Computed values

The neutral C interstitial in AlIrMo4Nb2 (space group Pm, #6) (32-atom host supercell) was studied in r2SCAN, where its electronic density of states near the Fermi level (within about 0.4 eV) equals 0.810 states/eV per atom.
Within vdW-DF-cx, a neutral W monovacancy (site 3 of 3) in W3TaS5Se3 (space group P3m1, #156) (36-atom host supercell) is found to have an electronic density of states near the Fermi level (within about 0.4 eV) of 0.357 states/eV per atom.
A substitutional C impurity at the N site (site 6 of 7) in Cr3Ti2Hf2N7 (space group R3m, #160) (dopant: C, 14.3%) was studied in r²SCAN+rVV10 (remark: doubtful), where its electronic density of states near the Fermi level (within about 0.4 eV) equals 0.259 states/eV per atom, its spin polarization ratio near the Fermi energy equals -35.40 %, its total spin moment per cell equals 6.257 μ_B and its largest on-site spin moment equals 2.324 μ_B.
Within HSE06, neutral Se on the S site (site 2 of 3) in ordered TaWS1.5Se2.5 (space group P3m1, #156) (36-atom host supercell) is found to have an electronic density of states near the Fermi level (within about 0.4 eV) of 0.281 states/eV per atom.
NbHfTe4 (space group P-3m1, #164) was studied in vdW-DF-cx, where its electronic density of states near the Fermi level (within about 0.4 eV) equals 0.475 states/eV per atom.
A substitutional Tl impurity at the Pb site in RuTaPb2O6 (space group R-3, #148) (sublattice concentration 1/6) was studied in r2SCAN, where its electronic density of states near the Fermi level (within about 0.4 eV) equals 0.269 states/eV per atom, its spin polarization ratio near the Fermi energy equals -93.68 %, its total spin moment per cell equals 4 μ_B and its largest on-site spin moment equals 0.927 μ_B.
Within BEEF-vdW, PtNb13B14 (space group C2, #5) is found to have an electronic density of states near the Fermi level (within about 0.4 eV) of 0.320 states/eV per atom.
Within HSE06, a neutral O monovacancy (3-fold site) in ScBaP2O8 (space group P-3m1, #164) (36-atom host supercell) is found to have an electronic density of states near the Fermi level (within about 0.4 eV) of 0.456 states/eV per atom.
Within LDA, Ti8CN4 (space group R-3m, #166) is found to have an electronic density of states near the Fermi level (within about 0.4 eV) of 0.554 states/eV per atom.
Within PBEsol, a substitutional Hf impurity at the Ti site in VTi (space group P4/nmm, #129) (sublattice concentration 1/16) is found to have an electronic density of states near the Fermi level (within about 0.4 eV) of 1.545 states/eV per atom.
A neutral Pd monovacancy (3-fold site) in Pd4Sr3Sb4 (space group Immm, #71) (33-atom host supercell) was studied in r²SCAN+SOC, where its electronic density of states near the Fermi level (within about 0.4 eV) equals 0.457 states/eV per atom.
Within r2SCAN, Cr3Mo3W6C7N5 (space group P1, #1) (remark: doubtful: the cells may be in different spin or electronic states, so their differences needn't come from the stated change) is found to have an electronic density of states near the Fermi level (within about 0.4 eV) of 0.322 states/eV per atom and an excess enthalpy over a mechanical mixture of P-62m W2MoCrN4 and P-62m W2MoCrC4 of -37.67 meV per atom.
A substitutional W impurity at the Zr site (15-fold site) in AlZr3N (space group Cmcm, #63) (sublattice concentration 1/18) was studied in SOGGA, where its electronic density of states near the Fermi level (within about 0.4 eV) equals 0.559 states/eV per atom.
Ag substituting for W in hP12-WB2 (space group P63/mmc) (1 in 16) was studied in PBEsol, where its electronic density of states near the Fermi level (within about 0.4 eV) equals 0.258 states/eV per atom.
A neutral Zr monovacancy in ZnZr2ScN (space group P4/mmm, #123) (30-atom host supercell) was studied in PBEsol, where its electronic density of states near the Fermi level (within about 0.4 eV) equals 0.587 states/eV per atom.
Within MS-PBEl, ordered W0.6Mo0.4Ge0.4Si1.6 (space group C2/m, #12) is found to have an electronic density of states near the Fermi level (within about 0.4 eV) of 0.130 states/eV per atom.
CuLi2As (space group P-3m1, #164) was studied in HSE06, where its electronic density of states near the Fermi level (within about 0.4 eV) equals 0.034 states/eV per atom.
A substitutional In impurity at the Sb site in Zr5Sb3As (space group P63/mcm, #193) (sublattice concentration 1/12) was studied in r2SCAN, where its electronic density of states near the Fermi level (within about 0.4 eV) equals 0.503 states/eV per atom.
Within r²SCAN+D3(BJ), a substitutional Sb impurity at the S site (site 6 of 8) in ReVMo2S8 (space group Cm, #8) (sublattice concentration 1/16) is found to have an electronic density of states near the Fermi level (within about 0.4 eV) of 0.256 states/eV per atom.
A neutral Te monovacancy (site 1 of 2) in Y8Sb3PTe4 (space group R-3m, #166) (32-atom host supercell) was studied in r²SCAN+D3(BJ)+SOC, where its electronic density of states near the Fermi level (within about 0.4 eV) equals 0.456 states/eV per atom.
Within N12, neutral Zn on the Cu site (4-fold site) in ZnCu5O8 (space group F-43m, #216) (28-atom host supercell) is found to have an electronic density of states near the Fermi level (within about 0.4 eV) of 0.543 states/eV per atom, a spin polarization ratio near the Fermi energy of 31.18 %, a total spin moment per cell of 14.23 μ_B and a largest on-site spin moment of 0.732 μ_B.
Within rev-vdW-DF2, YB6 (yttrium hexaboride) (space group Pm-3m, #221) is found to have an electronic density of states near the Fermi level (within about 0.4 eV) of 0.124 states/eV per atom.
Within r2SCAN, a substitutional Co impurity at the Pt site in Ga4Pt2Ca3 (space group C2/m, #12) (sublattice concentration 1/6) is found to have an electronic density of states near the Fermi level (within about 0.4 eV) of 0.506 states/eV per atom.
A substitutional Al impurity at the Si site (next to 2 C) in ordered Sn0.5Si2Ge1.5C (space group Cm, #8) (sublattice concentration 1/12) was studied in optB88-vdW, where its electronic density of states near the Fermi level (within about 0.4 eV) equals 0.117 states/eV per atom.
Within r2SCAN, MnFeSn4 (space group I422) is found to have an electronic density of states near the Fermi level (within about 0.4 eV) of 0.527 states/eV per atom, a spin polarization ratio near the Fermi energy of -20.43 % and a largest on-site spin moment of 3.446 μ_B.
A substitutional Ni impurity at the Nb site in 2H-niobium disulfide (space group P63/mmc, #194) (sublattice concentration 1/8) was studied in r²SCAN+D3(BJ) (remark: doubtful: the cells may differ in a second way, such as a distortion that only some of them made, so their differences needn't come from the stated change), where its electronic density of states near the Fermi level (within about 0.4 eV) equals 0.510 states/eV per atom.
Within r²SCAN+SOC, Al2In4N5As (space group Cm, #8) is found to have an electronic density of states near the Fermi level (within about 0.4 eV) of 0.062 states/eV per atom.
IrHfY2Si2 (space group P-4m2, #115) was studied in PBEsol, where its electronic density of states near the Fermi level (within about 0.4 eV) equals 0.751 states/eV per atom.
Within r²SCAN+SOC, a substitutional Lu impurity at the Sc site in Sc2NO (space group R-3m, #166) (sublattice concentration 1/26) is found to have an electronic density of states near the Fermi level (within about 0.4 eV) of 0.258 states/eV per atom.
Within HSE06, a neutral Au monovacancy (site 4 of 4) in InAu4Si (space group P-1, #2) (36-atom host supercell) is found to have an electronic density of states near the Fermi level (within about 0.4 eV) of 0.268 states/eV per atom.
CaPt4Ge2 (space group P42/mnm) was studied in r²SCAN+SOC, where its electronic density of states near the Fermi level (within about 0.4 eV) equals 0.401 states/eV per atom.
Within r2SCAN, PdCoTi4 (space group P4/mmm, #123) is found to have an electronic density of states near the Fermi level (within about 0.4 eV) of 0.729 states/eV per atom, a spin polarization ratio near the Fermi energy of 5.30 % and a largest on-site spin moment of 1.244 μ_B.